First-principles data

compound; space group; functional; result
intermetallic Zr2MnNi3; P6_3/mmc, #194; r2SCAN; "Zr-site V_zz 1.71 ×10²¹ V/m²; asymmetry parameter of the electric field gradient at Zr 0.24; abs(C_Q) for Zr 7.29 MHz; maximum zirconium nuclear quadrupole resonance (NQR) frequency 2.16 MHz; Mn-site V_zz -3.24 ×10²¹ V/m²; asymmetry parameter of the electric field gradient at Mn 0.01"
intermetallic Mg3PdZn; C2/m, #12; r2SCAN; "Pd-site V_zz -1.13 ×10²¹ V/m²; asymmetry parameter of the electric field gradient at Pd 0.58; abs(C_Q) for Pd 18.0 MHz; maximum palladium nuclear quadrupole resonance (NQR) frequency 5.11 MHz; Zn-site V_zz 1.25 ×10²¹ V/m²; asymmetry parameter of the electric field gradient at Zn 0.78"
YCu2O4 (yttrium copper oxide); C2/c, #15; r2SCAN; "hole effective mass along the b axis 3.6 m0; m_h* normal to the bc plane 4.9 m0; c-axis hole effective mass 11 m0"
intermetallic YNi3Rh2; Cmmm, #65; r2SCAN; "unscreened Drude ħω_p 4.52 eV; lowest principal unscreened plasma frequency 4.14 eV; energy of the lowest-lying plasmon 9.26 eV; −Re(ε)/Im(ε) at a wavelength of 633 nm 0.42; fraction of incident sunlight absorbed by an opaque specimen 31 %; light transmittance τ_v of a 10 nm layer 19 %"
Br2Cl2Cs2Pd; Cmmm, #65; r2SCAN+rVV10; electron band mass 1.20 m0
YAgNiF6; P-31c; r2SCAN+U; energy offset ΔE to the next same-spin valence band 0.00 eV
LiFe2I6 (lithium iron iodide); C2/c, #15; r2SCAN+U+rVV10; T_CW 510 K
intermetallic Hf6AuGa; Pm-3, #200; r2SCAN; "single-crystal elastic constant C11 253 GPa; single-crystal elastic constant C12 58.4 GPa; single-crystal elastic constant C44 54.6 GPa"